r2SCAN+rVV10//rev-vdW-DF2 predicts that Mo((CH3)3CN)2(N(CH3)2)2 adsorbed on Mo(110) (remark: the same calculation in rev-vdW-DF2 missed its lab check on binding energies) has a harmonic Gibbs free energy of adsorption at 10 Pa and 200 °C of -3.43 eV, a harmonic Gibbs free energy of adsorption at 10 Pa and 300 °C of -3.03 eV and a harmonic Gibbs free energy of adsorption at 10 Pa and 400 °C of -2.63 eV.